(101) chalcopyrite zinc silicon nitride surface, top layer a half layer of N, then Zn, from the bulk band edges
functional: r²SCAN
EA: 2.50 eV

(101) monoclinic Cd₂Zn₂Te₃Se surface (C2), top layer Cd₂Zn₂Te₃Se, then Cd₂Zn₂Te₃Se, from the bulk band edges
functional: r2SCAN+rVV10
EA: 4.21 eV

(001) orthorhombic rubidium tetrathiomolybdate surface (Pnma), top layer Rb, then 2 S, from the bulk band edges
functional: r2SCAN+rVV10
EA: 3.44 eV

(0001) hexagonal scandium oxysulfide surface (P6₃/mmc), top layer O, then Sc, from the bulk band edges
functional: HSE06
EA: 2.72 eV

beta-HfMo2O8 (C2/c), (11-1) surface, ending in 2 O over O, from the bulk band edges
functional: HSE06
EA: 5.03 eV

Sr4RhTaO8 (Cmmm), (110) surface, ending in half a plane of Rh over Sr, from the bulk band edges
functional: HSE06
EA: 0.31 eV

(110) orthorhombic CsNbB₂O₆ surface (Pmn2₁), top layer B, then 2 O, from the bulk band edges
functional: HSE06
EA: 2.34 eV

rhombohedral barium hexafluoronickelate(IV) (R3̄m), (112̄0) slab, top layer 2 F, then BaNiF₂, from the bulk band edges
functional: r2SCAN+U
EA: 7.02 eV